Calculations on FePt3 (Pmmm, no. 47) with r²SCAN+SOC yield a μ_orb of Fe (spins ∥ b) of 0.064 μ_B and a m_orb(Fe) for M ∥ c of 0.085 μ_B.